DFT results

PBEsol run on tetragonal ZnGa₂Se₂S₂ in P4̄2m, superlattice with 2/2 periodicity finished: mean atomic volume = 22 Å³ per atom
PBEsol run on monoclinic VCoSiGe in P2₁/m, superlattice with 2/2 periodicity finished: mean atomic volume = 13 Å³ per atom
r2SCAN run on tetragonal SrLaAu₄Sn₄ in P4/nmm, superlattice with 2/2 periodicity finished: mean atomic volume = 25 Å³ per atom
MACE-MPA-0 (machine-learned potential) run on orthorhombic Cu₅Pt₅InPb in Pmmm, superlattice with 1/1 periodicity finished: mean atomic volume = 15 Å³ per atom
rev-vdW-DF2 run on rhombohedral NbSeS in R3̄m, superlattice with 4/4 periodicity finished: mean atomic volume = 21 Å³ per atom
SevenNet-l3i5 (machine-learned potential) run on monoclinic BaCaZrPbO₆ in C2/m, superlattice with 2/2 periodicity finished: mean atomic volume = 15 Å³ per atom
HSE06 run on orthorhombic Rb₂Cu₂SSe in Amm2 finished: mean atomic volume = 33 Å³ per atom
PBEsol run on orthorhombic ordered Fe₃Al₀.₅Ga₀.₅ in Pmmn, superlattice with 2/2 periodicity finished: mean atomic volume = 11 Å³ per atom